1. SnGe2Se2Te (space group P3m1, #156), Ga_Ge (site 2 of 4), on 1 of 12 sublattice sites: GGA-PBEsol (remark: doubtful: it relaxed to a cell whose proportions differ from the given one's by over 8%) substitution energy E_sub 0.0 eV
2. Zr2CoGa (010) (space group P21/m, #11), 5.6 Å thick layer: r2SCAN+rVV10 near-Fermi-level density of states (DOS, window half-width ≈ 0.2 eV) 0.966 states/eV per atom
3. YUBi2 (space group P4/mmm): r²SCAN near-Fermi-level density of states (DOS, window half-width ≈ 0.4 eV) 0.706 states/eV per atom, spin polarization near the Fermi level 84.11 %, largest atomic spin magnetic moment 2.718 μB
4. In3Ga2P4Sb (space group Cm), (010) surface, 8.2 Å film: GGA-PBEsol valence band maximum below the vacuum level 5.2 eV
5. elpasolite Rb2NaNiF6 (110), 5.9 Å thick layer: GGA-PBEsol calculated bandgap energy 0.6 eV
6. NaLaTl2I6 (space group R3, #146): PET-OMat-S (machine-learned potential) enthalpy of formation -1.3 eV/atom
7. IrSn2Pb2 (space group Pnc2, #30): LAK spectral reflectance at 589 nm 58.52 %, index of refraction n for 193 nm light 0.815, extinction coefficient k at 193 nm 2.137
8. glaserite-type K3ScV2O8, Ba_K (12-fold site), dopant: Ba, 11.1%: GGA-PBEsol (remark: doubtful) net spin magnetization integrated over the cell 0.295 μB, largest atomic spin magnetic moment 0.030 μB
9. CaAg3Ga2 (space group P6/mmm, #191), neutral N_i, 36-atom simulation cell, with respect to the elemental phases: N12 (remark: doubtful: it includes the strain energy of another functional's geometry) energy of formation 0.8 eV
10. ScHfIrCu (space group F-43m): BEEF-vdW near-Fermi-level density of states (DOS, window half-width ≈ 0.4 eV) 0.684 states/eV per atom
11. MgY2Te4 (010) (space group C2/m, #12), 10.6 Å thick layer: HSE calculated bandgap energy 1.9 eV
12. TaNb5C6 (space group R32, #155), B_C (site 3 of 3), on 1 of 12 sublattice sites: r²SCAN substitution energy E_sub 0.6 eV